Simulation summary

compound  symmetry  functional  result
P4O2S2TeSe  Cm  LMBJ  calculated lowest direct band-gap energy E<sub>dir</sub> 1.560 eV
SrLi<sub>2</sub>GeS<sub>2</sub>Se<sub>2</sub>  C2, no. 5  DFT-HSE06  calculated lowest direct band-gap energy E<sub>dir</sub> 2.615 eV
copper bismuth oxide (CuBiO<sub>2</sub>)  C2/m, no. 12  PBEsol+U  calculated lowest direct band-gap energy E<sub>dir</sub> 1.813 eV
K<sub>2</sub>MgSiS<sub>4</sub>  I-42m, no. 121  DFT-HSE06  calculated lowest direct band-gap energy E<sub>dir</sub> 4.896 eV; harmonic average of the effective mass of holes over crystal directions 1.340 m₀